a bilayer of GaSe-type Ga2SSe (S-Ga-Ga-Se from the bottom) on ZrS2 in AbC AccA stacking (anion positions in capital letters, lowest plane first, strained to remove the lattice mismatch) was studied in rev-vdW-DF2 with spin-orbit coupling (remark: not checked against measurements), where its computed band gap equals 0.76 eV.
Within LAK on r2SCAN geometries, an O atom (bonded to 2 In and 1 Ga; 3.59 Å from the defect) at interstitial H (charge -1; as H on metal; nearest metals In at 1.9 Å, In at 2.2 Å, Ga at 2.8 Å, Zn at 2.9 Å and In at 2.9 Å) in amorphous multicomponent oxide with In, Ga and Zn cations in a mole ratio of 3:1:1 (remark: such values missed their lab check; a learned potential made the glass; usually not the lowest form at this charge) is found to have a quadrupole coupling C_Q of ¹⁷O of 4.76 MHz.